Calculated properties

At the DD-r²SCAN level, a C substitutional on O (C_O) in monoclinic gallium oxide (on the O site with 3 Ga neighbours at a mean 1.87 Å, net spin 1 μB at charge +1 and 0 μB at charge 0) (remark: one charge is never the lowest (negative U); the host also self-traps holes; such values missed their lab check) shows a vertical photoluminescence energy for hole capture at charge 0 of 1.30 eV and an E_abs for hole photoemission to the valence band from q = +1 (vertical) of 4.31 eV. According to LAK on r²SCAN geometries, an O atom (bonded to 1 In and 3 Zn; 3.35 Å from the defect) at an O vacancy (charge 0; the missing O was bonded to 2 In and 3 Zn; nearest metals Zn at 1.7 Å, In at 2.0 Å, Zn at 2.2 Å, Zn at 2.6 Å and In at 2.6 Å) in amorphous indium zinc oxide with an atomic In:Zn ratio of 1:1 (remark: such values missed their lab check; a learned potential made the glass) has a ¹⁷O quadrupole coupling constant (C_Q) of -2.51 MHz. At the PBEsol level, Cl diffusion along the bcc Mo Σ3[11̄0](112) STGB (remark: the same calculation in r2SCAN missed its lab check) shows a Q along [11̄0] (formation + migration) of 2.47 eV, a Q along [111̄] (formation + migration) of 2.50 eV, an activation energy difference relative to bulk diffusion, along the easiest direction of -0.69 eV and a Q_gb − Q_v + E_seg (minimum over directions, E_seg < 0 for segregation) of -1.19 eV. According to RPBE, a single Al vacancy on Al₃Nb(103) (D0_22 phase, Al termination) (ideal cut, lowest-energy termination) (remark: not checked against measurements; uses lower magnetic states in which it wasn't relaxed; this ideal face wouldn't be stable in equilibrium) has an effective formation energy at 300 °C relative to the stoichiometric bulk crystal of 0.13 eV. According to harmonic transition-state theory on r²SCAN+rVV10//rev-vdW-DF2, Ta(CH₂)(CH₃)₂Cl₂(ads) → Ta(CH₃)₂Cl₂(ads) + CH₂(ads) on Al₃Ta(110) with Al termination (remark: the same calculation in rev-vdW-DF2 missed its lab check on barriers) has a log10(k_f/s⁻¹) at 200 °C of 6.6, a log10(k_f/s⁻¹) at 300 °C of 7.5, a log10(k_f/s⁻¹) at 400 °C of 8.2 and a log10 of the reverse rate coefficient in s⁻¹ per surface site at 300 °C, for unit coverages of the reacting species of 3.6. At the LAK on r²SCAN geometries level, an O atom (bonded to 2 In and 1 Zn; 3.22 Å from the defect) at an O vacancy holding one H (charge +1; as H on metal; the missing O was bonded to 3 In; nearest metals In at 1.8 Å, In at 2.2 Å, In at 2.3 Å, In at 3.2 Å and In at 3.6 Å) in amorphous In-Ga-Zn oxide (In:Ga:Zn = 10:1:1) (remark: such values missed their lab check; a learned potential made the glass) shows a ¹⁷O quadrupole coupling constant (C_Q) of 3.71 MHz. At the HSE06 on r²SCAN geometries level, an O atom (bonded to 2 In, 1 Ga and 1 Zn at 1.97 to 2.23 Å) in amorphous oxide with a metal composition of In:Ga:Zn = 4:2:3 (defect-free, quenched sample 2) (remark: such values missed their lab check; a learned potential made the glass) shows a ¹⁷O quadrupole coupling constant (C_Q) of -3.49 MHz. At the PBE0-D3(BJ)/SMD//B3LYP-D4 level, the aqueous cleavage of the Si-Si bond of SiH-Si across the dimer of a nine-atom cage cut from Si(100) and capped with H (a cluster model of silicon) by HF (3 further explicit waters, etchant at 1 mol/L, direct path with no adduct) (remark: this method missed its lab check) shows a reactant-complex free energy at 25 °C, referenced to the free reactants of 25.4 kJ mol⁻¹, a free energy at 25 °C of the bond-cleaved intermediate with a new group on the centre, relative to the isolated reactants of 93.6 kJ mol⁻¹ and a relative Gibbs energy of the post-reaction complex (25 °C, separated reactants as zero) of -13.5 kJ mol⁻¹. At the r²SCAN+rVV10//PBE0-D3(BJ) level, the gas-phase reaction MeCpH → cyclo[C(CH2)CHCHCHCH] + H2 (MeCpH: 1-methylcyclopentadiene) (remark: not checked against measurements) shows a ΔH_rxn at 298 K of 121.7 kJ mol⁻¹. According to ωB97X-D3(BJ), the gas-phase ligand exchange GaF3 + Zn(C2H5)2 → Ga(C2H5)F2 + Zn(C2H5)F has a reaction entropy change ΔS at 298 K and a pressure of 1 bar of 14.0 J/(mol K) and a ΔZPVE from reactants to products of 2.6 kJ mol⁻¹. At the ωB97M(2)//PBE0-D3(BJ) level, gaseous ReCl5 shows a broken-symmetry singlet–triplet energy difference, E(BS singlet) − E(triplet) of 27.6 kJ mol⁻¹. According to RPBE//r²SCAN+rVV10, the reaction GeH2* → Ge* + H2(g) (elimination from an adsorbed fragment; the group's H leaves with one of its own H atoms) bridging neighbouring atoms of two dimers in one row (Si and Si) on clean Si(001)-(2×1) apart from the reaction site (2.36 nm² cell) (remark: not checked against measurements; a state with two lone dangling bonds may have a lower, spin-polarized form; includes a rearrangement after desorption) has an energy required to desorb the gaseous product of -0.66 eV. At the B2GP-PLYP-D3(BJ)//ωB97X-D3(BJ) level, dissociative electron ionisation of an isolated BrF₃ molecule into BrF₂⁺, atomic fluorine and 2 outgoing electrons (remark: not checked against measurements) shows a minimum energy thermochemically required for the reaction at 0 K of 12.83 eV. According to HSE06 (partly with r²SCAN force constants) + T-matrix and Boltzmann transport, Pt on Al's site in wurtzite AlN (P63mc) (charge -3, Pt relaxed off the site, no free-carrier scattering, 1e20 defects/cm³) (remark: the same calculation in r2SCAN missed its lab check on dopants that give free carriers; the defect's scattering is probably a little low) has a κ_L (⊥ c, 300 K) of 74.8 W/m-K and a lattice thermal conductivity along the c axis at room temperature of 84.5 W/m-K. At the scalar-relativistic r²SCAN level, the iodine–iridium neutral-atom pair in isolation (lowest electronic state found, positive if the Ir end is positive) shows a μ at 1.5 Å separation of 0.02 D, a μ at 1.6 Å separation of 0.13 D, a μ at 1.8 Å separation of 0.16 D, a μ at 2 Å separation of 0.27 D and a μ at 2.2 Å separation of 1.32 D. At the r2SCAN level, an O atom (bonded to 2 Ga and 1 Zn; 3.56 Å from the defect) at interstitial H (charge -1; as H on metal; nearest metals Ga at 1.6 Å, Zn at 1.9 Å, Zn at 2.6 Å, Ga at 2.7 Å and Ga at 3.1 Å) in amorphous oxide with a metal composition of In:Ga:Zn = 1:3:6 (remark: such values missed their lab check; a learned potential made the glass; usually not the lowest form at this charge) shows a ¹⁷O quadrupole coupling constant (C_Q) of 5.48 MHz and an EFG asymmetry parameter η of 0.85.